| formula | case | theory | remark | result |
|---|---|---|---|---|
| breakdown of Hf(NH3)F4 already adsorbed on Hf/N-terminated HfN(100) into HfF4* and NH3* | - | optB88-vdW//rev-vdW-DF2 | this method puts whole depositions too far uphill | energy change of the surface reaction, each species adsorbed on its own 0.09 eV |
| the reaction CH3CH2I* → C2H5* + I* on Ir(111) precovered with 7.8 CO per nm² | 1.03 nm² cell | optB88-vdW//rev-vdW-DF2 | not checked against measurements; the layer rearranges into a higher form than its reference, and a lower one may exist | energy change of the surface reaction, each species adsorbed on its own -0.65 eV |
| surface step Zr(CH3C(CH2)CH3)Cl3* → ZrCl3* + CH3C(CH2)CH3* on ZrAl3(110) (D023 structure, Al-terminated) | - | r²SCAN+rVV10//rev-vdW-DF2 | this method puts whole depositions too far uphill | energy change of the surface reaction, each species adsorbed on its own 0.62 eV |
| hydroxylated bixbyite Y2O3(111), with 3.1 bridging OH per nm² | etch step HCl(g) → Cl (on 1 Y) + H (on 1 O) (HCl splitting its H-Cl bond, starting over Y and O), A = 1.94 nm² per surface cell | RPBE//r²SCAN+rVV10 | not checked against measurements | reaction energy referenced to the separated reactants -1.61 eV |